DFT results

With HSE06+D3, we obtain for monoclinic CaTe2O5 [P2_1/c] an electronic permittivity of 3.50.
With revPBE+D3, we obtain for wurtzite BeO [P6_3mc] a static dielectric constant of 7. In experiments on it, the static permittivity is 6.7 (ceramic).